First-principles data

[HSE06 (relaxed in HSE06)] fluorine incorporated in place of oxygen in a low-density amorphous InGaZnO₄ network (mass density 5.53 g/cm³), at an O site originally bonded to Ga at 1.81 Å, Ga at 1.90 Å, In at 2.14 Å (remark: a learned potential made the glass; not checked against measurements; one site in one model; includes a lasting rearrangement of the glass): transition level below conduction band (+1/-1) = -0.78 eV
[HSE06 (relaxed in HSE06)] Cl on O's site in amorphous In-Ga oxide (In:Ga = 3:1), at an O site originally bonded to Ga at 1.89 Å, Ga at 1.98 Å, In at 2.15 Å, In at 2.45 Å (remark: a learned potential made the glass; not checked against measurements; one site in one model; the ion has left its site, so it's more like an interstitial near a neutral vacancy; includes a lasting rearrangement of the glass): transition level below conduction band (+1/-1) = -1.56 eV
[HISS] substitutional N at the O site in a-InGaZnO with In:Ga:Zn = 3:1:1, mean over sites (remark: a learned potential made the glass; not checked against measurements, and a related check on crystals missed; a single hole may be bound too weakly): transition level below conduction band (+1/0) = 0.95 eV, transition level below conduction band (0/-1) = 0.73 eV, transition level above valence band (+1/0) = 2.17 eV, transition level above valence band (0/-1) = 2.39 eV
[DD-PBE0] N on O's site in amorphous In-Ga-Zn oxide (In:Ga:Zn = 10:1:1), at an O site originally bonded to Zn at 2.03 Å, In at 2.13 Å, In at 2.16 Å, In at 2.37 Å (remark: a learned potential made the glass; not checked against measurements, and a related check on crystals missed; a single hole may be bound too weakly; one site in one model): transition level below conduction band (0/-1) = 0.95 eV, transition level above valence band (0/-1) = 1.74 eV
[HSE06 (relaxed in HSE06)] one H sitting in an O vacancy of amorphous In-Zn oxide having In:Zn = 1:2, mean over sites (remark: a learned potential made the glass; not checked against measurements; the RPA puts such levels lower in energy; some of its traps are shallow in r2SCAN, and may ionise in a larger cell): transition level below conduction band (+1/-1) = -0.95 eV, transition level below conduction band (+1/-1, after any downhill hop at each charge) = -0.99 eV
[r2SCAN] F_O defect in a-In-Ga-O (In/Ga = 1/1), at an O site originally bonded to Ga at 1.82 Å, Ga at 2.01 Å, In at 2.16 Å, In at 2.20 Å (remark: a learned potential made the glass; not checked against measurements; one site in one model; in a larger cell the conduction band may take its electrons): transition level below conduction band (+1/-1) = -1.11 eV
[DD-PBE0] oxygen vacancy in amorphous indium–gallium–zinc oxide (In:Ga:Zn atomic ratio 5:1:6), 162-atom sample no. 7 (remark: a learned potential made the glass; not checked against measurements; corrected for the glass's own relaxation): transition level below conduction band (+2/0, between each charge's most stable site) = -0.17 eV
[DD-PBE0] interstitial O in amorphous In-Ga-Zn oxide (In:Ga:Zn = 1:4:1), at a site where it rests at charge 0 as a peroxide ion, with O bonded to Ga at 1.90 Å, Zn at 2.00 Å, and O bonded to Ga at 2.00 Å, Ga at 2.18 Å (remark: a learned potential made the glass; not checked against measurements, and a related check on crystals missed; a single hole may be bound too weakly; one site in one model): transition level below conduction band (0/-1) = 2.37 eV, transition level below conduction band (-1/-2) = 2.16 eV, transition level above valence band (0/-1) = 1.78 eV, transition level above valence band (-1/-2) = 1.98 eV